Simulation summary

clean Si(001)-2×1, reaction BH3(g) → BH2* + H* (dissociative adsorption) at facing atoms of two dimer rows (bare Si and bare Si), 2.36 nm² cell | transition-state theory on RPBE//r2SCAN+rVV10 (remark: r2SCAN+rVV10 missed its lab check on barriers; the path was followed in a higher electronic state) | base-10 logarithm of the rate constant (s⁻¹) at 400 °C, with the adsorbed state as the initial state: 7.0 | base-10 logarithm of the rate constant (s⁻¹) at 600 °C, with the adsorbed state as the initial state: 8.1 | base-10 logarithm of the rate constant (s⁻¹) at 800 °C, with the adsorbed state as the initial state: 8.8 | base-10 logarithm of the rate constant (s⁻¹) at 1000 °C, with the adsorbed state as the initial state: 9.3
α-cristobalite SiO₂(101) with 4.9 Q3 silanols (single Si-OH) per nm², reaction O-SiMe2(NMe2)* + MeOH → O-SiMe2(OMe)* + HNMe2 (co-reactant's ligand exchange; following O-H* + SiMe2(NMe2)2 → O-SiMe2(NMe2)* + HNMe2; the grafted Si is bonded to one O of the surface), 1.63 nm² supercell | transition-state theory on r2SCAN+rVV10 (remark: this method missed its lab check on barriers; a higher saddle may lie on the way) | base-10 logarithm of the rate constant (s⁻¹) at 100 °C, with the adsorbed state as the initial state: -2.3 | base-10 logarithm of the rate constant (s⁻¹) at 200 °C, with the adsorbed state as the initial state: 0.9 | base-10 logarithm of the rate constant (s⁻¹) at 300 °C, with the adsorbed state as the initial state: 2.9 | base-10 logarithm of the rate constant (s⁻¹) at 400 °C, with the adsorbed state as the initial state: 4.4